DFT results

HSE06 gives Zn on In's site in zinc-blende InAs (F-43m) (remark: this method missed its lab check) a highest stable charge state of 0.00 e and a q$_{min}$ (lowest stable charge state) of -1 e. HSE06 on r2SCAN geometries gives an O atom (bonded to 2 In and 2 Zn; 2.92 Å from the defect) at an O vacancy holding two H (charge +2; as one H on metal and a hydroxyl; the missing O was bonded to 3 In and 1 Zn; nearest metals Zn at 1.7 Å, In at 2.2 Å, In at 2.3 Å, In at 2.5 Å and Zn at 3.0 Å) in InGaZnO$_4$ with an amorphous structure (remark: such values missed their lab check; a learned potential made the glass) a ¹⁷O quadrupolar coupling constant C_Q of -2.85 MHz.